| Crystal | Space group | Case | Method | Remark | Result |
|---|---|---|---|---|---|
| Ca2O6PbSn | P21/c | - | DFT (PBEsol) | - | electron band mass 0.47 m_e |
| CsSb2TlZn2 (11-20) | P-3m1 | 4.5 Å film | DFT (PBEsol) | - | EA 2.90 eV |
| La2PdPt | - | (11-20)-oriented film, about 8 Å thick ({110} on the underlying cubic axes) | DFT (r2SCAN) | - | calculated E_g 0.00 eV |
| MgCdZn2O4 | I-4 | neutral Zn vacancy (site 1 of 2), 32-atom cell, from the pure elements | DFT (r2SCAN) | - | ΔE_f 6.11 eV |
| Al6CrTi | P4/mmm | neutral Cr-on-Al antisite (next to 8 Al, 2 Cr and 2 Ti), 32-atom cell, from the pure elements | DFT (r2SCAN) | doubtful: it includes the strain energy of another functional's geometry | ΔE_f 1.30 eV |
| Y6Pt13Ga4 | Im-3m | Au substituting for Pt (next to 6 Y), 1 in 26 | r2SCAN+rVV10 | doubtful: it includes the strain energy of another functional's geometry | substitutional energy 1.07 eV |
| Ba2Ca3Sr2 (100) | P-1 | 7.7 Å film | r2SCAN+SOC | - | mean density of states in a window of roughly ±0.2 eV centred on E_F 1.597 states/eV per atom |
| Ti3PdNi2 | P4/mmm | (110) surface, 7.9 Å film | HSEsol | doubtful: it includes the strain energy of another functional's geometry | γ_surf 1.80 J/m^2 |
| F2H4HfK2 | Amm2 | - | DFT (PBEsol) | - | ε_∞ (isotropic average) 3.382; static refractive index n(0) averaged over directions 1.839 |
| Ge2N2O | Cmc21 | - | rev-vdW-DF2 | - | calculated largest gap near E_F 2.886 eV; calculated gap between the highest occupied and lowest unoccupied levels 2.886 eV |
| Al2C3V5 | R-3m | neutral missing C atom (site 2 of 2), 40-atom cell | hybrid DFT (HSE06) | - | mean density of states in a window of roughly ±0.4 eV centred on E_F 0.380 states/eV per atom |
| Ge2HfSc2 (100) | P4/mbm | 10.7 Å film | r2SCAN+SOC | - | WF 3.59 eV |
| Cu2F6La | C2/m | - | HISS | - | mean density of states in a window of roughly ±0.2 eV centred on E_F 0.197 states/eV per atom; spin polarization near E_F -100 %; maximum local spin moment 0.447 Bohr magnetons |
| BaCa2Mg | - | (110) film, about 12 Å thick (on the ordered crystal's own axes), with Sr for the outermost Ca | DFT (PBEsol) | - | mean density of states in a window of roughly ±0.2 eV centred on E_F 1.219 states/eV per atom |
| Ag2Al2Ba2GaSn3 | C2 | - | BEEF-vdW | - | mean density of states in a window of roughly ±0.4 eV centred on E_F 0.372 states/eV per atom |
| HfTiGa2 | P4/mmm | W substituting for Hf, 1 in 8 | hybrid DFT (HSE06) | - | mean density of states in a window of roughly ±0.4 eV centred on E_F 0.440 states/eV per atom |